## NbSi<sub>2</sub>C<sub>3</sub> (P3m1, no. 156)
PBE results
remark: doubtful: the average over energy may be far from the value at the Fermi level itself, and can even change the other way
D(E) averaged from about 0.4 eV below to about 0.4 eV above E<sub>F</sub>: 0.303 states/eV per atom

## Sn<sub>2</sub>SiGe<sub>3</sub> (P3m1, no. 156), (0001) in-plane biaxial strain of -1.5%
GFN1-xTB (tight binding) results
strain energy E<sub>s</sub>: 4.401 meV per atom
average in-plane stress (tensile positive): -1.797 GPa

## InGaPAs (P-4m2), +0.75% biaxial strain in the (001) plane
PBEsol results
theoretical VBM–CBM gap: 0.34 eV

## fcc zirconium
MEAM (force field) results
Θ<sub>D</sub> (elastic): 290.9 K
experiment: Zr (P63/mmc): Debye temperature 291 K (low-temperature value)

## ordered Cs<sub>0.5</sub>Rb<sub>0.5</sub>InBr<sub>0.5</sub>Cl<sub>2.5</sub> (Imm2, no. 44)
PBEsol results
theoretical VBM–CBM gap: 1.02 eV

## InCo<sub>2</sub>ZrSc (Cmmm, no. 65)
PBEsol results
D(E) averaged from about 0.2 eV below to about 0.2 eV above E<sub>F</sub>: 1.002 states/eV per atom

## La2Ru3Pt3B4 (P6/mmm), -2% biaxial strain in the (10-10) plane
PBEsol results
D(E) averaged from about 0.4 eV below to about 0.4 eV above E<sub>F</sub>: 0.435 states/eV per atom
strain energy E<sub>s</sub>: 11.67 meV per atom
average in-plane stress (tensile positive): -7.220 GPa

## L12 Pt3Ga (Pm-3m), +4.5% uniaxial strain along [001]
revTPSS results
remark: doubtful
strain energy E<sub>s</sub>: 20.43 meV per atom

## Fe2CrCGe (Cmcm)
PBE results
theoretical band gap on the k-point mesh, which may exceed the true gap (0 if below 0.1 eV): 0.00 eV

## Na<sub>3</sub>SI (R3m, no. 160)
HSE06 results
remark: doubtful: it includes the strain energy of another functional's geometry
total-energy difference E − E_Pm-3m: -0.04 meV per atom

## FeNi5O6 (C2/m)
PBE results
remark: not the ground state
lattice parameter a: 15.58 Å
lattice constant b: 2.997 Å
length of lattice vector c: 5.195 Å
ρ: 6.441 g/cc
average nearest-neighbor distance: 2.095 Å
conventional unit cell angle β: 108.8 °

## 2H-copper indium oxide, (11-20) in-plane biaxial strain of -0.8%
PBEsol results
remark: doubtful: the gap is so narrow that the bands may be crossed or inverted
theoretical VBM–CBM gap: 0.09 eV